DFT results

DFT (PBEsol) run on Al6NbPt2W3 (space group R3m) finished: density of states within about 0.4 eV of the Fermi level = 0.367 states/eV per atom, shear modulus (Hill average) = 124.6 GPa, Young's modulus (Hill average) = 310.1 GPa, highest zone-centre vibration of the computed cell = 589.4 cm⁻¹, energy of mixing from W2PtAl3 and Nb2PtAl3 in the R-3m structure = -16.71 meV/atom, Poisson's ratio (Hill average) = 0.244
DFT (PBEsol) run on Ba2Ga3Si (space group P-6m2), neutral native Ba interstitial, 24-site supercell finished: density of states within about 0.4 eV of the Fermi level = 0.482 states/eV per atom
r2SCAN meta-GGA run on B6CaW2 (space group Immm), C incorporated on the B sublattice (8-fold site), 1/18 substitution finished: density of states within about 0.4 eV of the Fermi level = 0.225 states/eV per atom
DFT (PBEsol) run on NbRh7 (space group Fm-3m), neutral Nb vacancy, 32-atom cell finished: density of states within about 0.4 eV of the Fermi level = 1.048 states/eV per atom
BEEF-vdW run on ordered WVS2.5Te1.5 (space group P3m1), neutral Cu interstitial, 36-site supercell finished: density of states within about 0.4 eV of the Fermi level = 0.401 states/eV per atom, spin polarisation near the Fermi level = -24.28 %, net spin moment of the cell = 3.695 μB, largest spin moment on one atom = 0.730 μB
DFT (PBEsol) run on Sn2Ge9Si5 (space group Cm), Ga substituting for Ge (site 2 of 9), 1 in 27 finished: density of states within about 0.4 eV of the Fermi level = 0.093 states/eV per atom
r2SCAN meta-GGA run on Ti5Ta2Nb (space group Fmm2) finished: density of states within about 0.4 eV of the Fermi level = 1.257 states/eV per atom
HSE06 hybrid DFT run on delta′-NNb (space group P63/mmc), Pt incorporated on the Nb sublattice, 1/18 substitution finished: density of states within about 0.4 eV of the Fermi level = 0.129 states/eV per atom
GAM run on Nb4Si3Ta (space group C2/c), In incorporated on the Si sublattice (next to 8 Nb and 2 Si), 1/12 substitution finished: density of states within about 0.4 eV of the Fermi level = 0.589 states/eV per atom
HSE06 hybrid DFT run on AsLu6S4 (space group Cmcm) finished: density of states within about 0.4 eV of the Fermi level = 0.406 states/eV per atom
SCAN+rVV10 run on IrPtSi (space group F-43m), neutral Pt vacancy, 48-atom cell finished: density of states within about 0.4 eV of the Fermi level = 0.318 states/eV per atom
r2SCAN meta-GGA run on MoNi7 (space group P-6m2), neutral Mo antisite on the Ni site (site 3 of 3), 24-site supercell finished: density of states within about 0.4 eV of the Fermi level = 1.250 states/eV per atom
DFT-LDA run on ordered Hf0.25Zr0.75Sb0.5As0.5 (space group P3m1) finished: density of states within about 0.4 eV of the Fermi level = 0.331 states/eV per atom
DFT (PBEsol) run on Co7Ge6Hf4 (space group Im-3m), Ta incorporated on the Hf sublattice, 1/8 substitution finished: density of states within about 0.4 eV of the Fermi level = 0.570 states/eV per atom
r2SCAN meta-GGA run on Sn4AsTe2S (space group P2/m), neutral Sn vacancy (next to 1 As, 2 S and 3 Te), 32-atom cell finished: density of states within about 0.4 eV of the Fermi level = 0.408 states/eV per atom
HISS run on BaCoGa6 (space group P4/mmm), Zn incorporated on the Ga sublattice (next to 5 Ga), doped with 16.7% zinc finished: density of states within about 0.4 eV of the Fermi level = 0.361 states/eV per atom